AgRhTe4 (space group P21/c); r²SCAN+rVV10; ρ_calc: 7.95 g/cm3; decomposition energy (negative if stable): 2 meV per atom; crystal binding energy relative to isolated atoms: 3.44 eV per atom; density of states at the Fermi level: 0.29 per eV per atom
TiCoNi2 (space group Cmcm); r²SCAN; elastic shear modulus: 102 GPa; Young's modulus E: 262 GPa
Ca5Pd2 (space group C2/c); r²SCAN; elastic shear modulus: 15 GPa; Young's modulus E: 39 GPa
Gd3Pd6Al2 (space group Im-3m); r²SCAN; elastic shear modulus: 47 GPa; Young's modulus E: 122 GPa
AlSb3O6 (space group Cmc21); r²SCAN+rVV10; ρ_calc: 5.36 g/cm3; decomposition energy (negative if stable): 174 meV per atom; crystal binding energy relative to isolated atoms: 4.68 eV per atom
ordered In0.25Al0.75N (space group Cm), silver-on-indium substitution; the study of a defect in HSE06 (with r²SCAN's lattice and size correction); donor level below the CBM (HSE06): 2.94 eV; HSE06 defect acceptor level above the VBM: 1.36 eV; deepest defect level from the nearest band edge (HSE06): 1.36 eV
CdSnO3 (space group Pnma), gap: HSE06, wavelength: 589, thickness: 500; r²SCAN with independent particles and HSE06's gap; spread of the absorption onset energy E_onset between polarisations: 0.18 eV; linear absorption coefficient at a wavelength of 589 nm: 0.00 per μm; maximum theoretical power conversion efficiency (PCE) of a solar absorber layer 500 nm thick: 2.2 %; high-frequency dielectric constant ε∞ in the independent-particle approximation: 4.15
Ag2CdGeTe2S2 (space group C2); r²SCAN+rVV10; elastic shear modulus: 14 GPa; Young's modulus E: 39 GPa